{"compound": "AsGaIn3N3", "space_group": "P3m1, No. 156", "method": "r2SCAN meta-GGA", "E_f [eV/atom]": -0.03}
{"compound": "Pb5Si2Sn", "space_group": "I-4, No. 82", "method": "r2SCAN meta-GGA", "volume per atom [Å³ per atom]": 34.7}
{"compound": "Cs2NaAsBr2Cl4", "space_group": "I4/mmm", "method": "DFT-LDA", "volume per atom [Å³ per atom]": 28.2}
{"compound": "delafossite CoO2Pd", "system": "+0.5% uniaxial deformation along [0001]", "method": "WC", "average DOS within approximately ±0.2 eV of the Fermi level [states/eV per atom]": 0.180, "average Fermi velocity [10⁵ m/s]": 4.805}
{"compound": "Fe2PbS4", "space_group": "I4/m, No. 87", "method": "evGW0@r²SCAN", "calculated minimum direct energy gap [eV]": 1.963}
{"compound": "Ca2F2Li2SeTe", "space_group": "P4mm, No. 99", "method": "HISS", "lowest zone-center optical phonon frequency (negative if imaginary) [cm⁻¹]": 78.57}
{"compound": "Si2TiW2Zr", "space_group": "P4mm, No. 99", "method": "GGA-PBEsol", "lowest zone-center optical phonon frequency (negative if imaginary) [cm⁻¹]": 128.0}
{"compound": "LaNRh2Si2", "space_group": "I4/mmm, No. 139", "method": "GGA-PBEsol", "bulk elastic modulus [GPa]": 179}
{"compound": "NbCoNiSi2", "space_group": "I-4m2", "method": "r²SCAN+SOC", "total magnetic moment per atom [μB/atom]": 0.21}
{"compound": "HS2Ta", "space_group": "R3m, No. 160", "method": "MS-PBEl", "remark": "doubtful: it includes the strain energy of another functional's geometry", "E_f [eV/atom]": -0.79}
{"compound": "Nb5Mo3", "space_group": "P4/mmm", "method": "MACE-MPA-0 (machine-learned potential)", "second-order elastic constant C44 [GPa]": 22.05, "ν (Hill average)": 0.399, "speed of sound (longitudinal, polycrystalline) [km s⁻¹]": 5.545, "shear sound speed (polycrystalline) [km s⁻¹]": 2.276, "θD from the mean sound velocity [K]": 297.4}
{"compound": "C6MoSi4W", "space_group": "P3m1, No. 156", "method": "GGA-PBEsol", "lowest zone-center optical phonon frequency (negative if imaginary) [cm⁻¹]": 61.44}
{"compound": "As4Ca2SrTl2", "space_group": "C2/m, No. 12", "method": "PET-OMat-S (machine-learned potential)", "remark": "without LO-TO splitting", "highest optical phonon frequency at Γ [cm⁻¹]": 188}
{"compound": "Lu2Se3", "space_group": "P21/m, No. 11", "method": "optB86b-vdW", "calculated band gap [eV]": 0.83}
{"compound": "PPdSr", "space_group": "P63/mmc, No. 194", "method": "GGA-PBEsol", "ν (Hill average)": 0.316, "speed of sound (longitudinal, polycrystalline) [km s⁻¹]": 4.715, "shear sound speed (polycrystalline) [km s⁻¹]": 2.445, "θD from the mean sound velocity [K]": 293.4}
{"compound": "AlIn2N3", "space_group": "P63mc, No. 186", "method": "evGW0@r²SCAN", "remark": "doubtful: differences from other cells or methods may come from unequal k-meshes, smearings or other settings", "calculated band gap [eV]": 1.20}
{"compound": "CuPd2Zn", "space_group": "C2/m, No. 12", "method": "HSE06 hybrid DFT", "volume per atom [Å³ per atom]": 14.1}
{"compound": "Ba3BiCa3H3Sb2", "space_group": "R32, No. 155", "method": "GGA-PBEsol", "direction-averaged hole mass mh (harmonic mean) [m0]": 0.751, "Voigt–Reuss–Hill shear modulus [GPa]": 16.96, "E_VRH [GPa]": 43.80, "maximum phonon frequency at Γ (simulation cell) [cm⁻¹]": 851.6, "mixing energy relative to BaCaBiH and BaCaSbH in the P-6m2 structure [meV/atom]": 0.523, "ν (Hill average)": 0.292}
{"compound": "MgZn2O3", "space_group": "I4/mmm", "system": "+2.25% biaxial strain in the (001) plane", "method": "r2SCAN meta-GGA", "(001) out-of-plane strain [%]": -2.055}
{"compound": "Cu2Na2SeTe", "space_group": "P-6m2, No. 187", "method": "GGA-PBEsol", "remark": "without LO-TO splitting", "highest optical phonon frequency at Γ [cm⁻¹]": 235}
{"compound": "Cd3ZnSTe3", "space_group": "R3m", "system": "+3% biaxial strain in the (11-20) plane", "method": "HSE06 hybrid DFT", "remark": "without LO-TO splitting", "highest optical phonon frequency at Γ [cm⁻¹]": 254}
{"compound": "VRh", "space_group": "Cmmm", "method": "optB88-vdW", "average DOS within approximately ±0.2 eV of the Fermi level [states/eV per atom]": 0.750, "average Fermi velocity [10⁵ m/s]": 2.806}
{"compound": "P4SSc4Zn", "space_group": "R3m, No. 160", "method": "HSE06 hybrid DFT", "remark": "without LO-TO splitting", "highest optical phonon frequency at Γ [cm⁻¹]": 407}
{"compound": "MoNiPtW", "space_group": "Pmmm, No. 47", "method": "PET-OMat-S (machine-learned potential)", "volume per atom [Å³ per atom]": 14.4}
{"compound": "AgNi4Zr", "space_group": "F-43m, No. 216", "method": "DFT-LDA", "average DOS within approximately ±0.2 eV of the Fermi level [states/eV per atom]": 0.690}
{"compound": "Cd2HgSSe2", "space_group": "P3m1, No. 156", "method": "r2SCAN meta-GGA", "E_f [eV/atom]": -0.47}
{"compound": "Br3ClH3I2Li2Na", "space_group": "P1, No. 1", "method": "GGA-PBEsol", "E_f [eV/atom]": -0.94}
{"compound": "Cd2Mg3Te6Zn", "space_group": "P-4m2, No. 115", "method": "GGA-PBEsol", "calculated band gap [eV]": 1.44}
{"compound": "AgBSe2", "space_group": "C2/m, No. 12", "method": "rev-vdW-DF2", "remark": "doubtful: it includes the strain energy of another functional's geometry", "E_f [eV/atom]": -0.06}
{"compound": "BaCu2F2S2Sr", "space_group": "P4mm, No. 99", "method": "BEEF-vdW", "lowest zone-center optical phonon frequency (negative if imaginary) [cm⁻¹]": 42.62}
{"compound": "Cu3Mo4Pt", "space_group": "Cmm2, No. 35", "system": "constrained to the Mo4Ir3Pt lattice", "method": "r²SCAN+SOC", "average DOS within approximately ±0.2 eV of the Fermi level [states/eV per atom]": 0.625}
{"compound": "LiSbTe2", "space_group": "P4mm, No. 99", "method": "GGA-PBEsol", "remark": "doubtful: the gap is so narrow that the bands may be crossed or inverted", "calculated minimum direct energy gap [eV]": 0.073}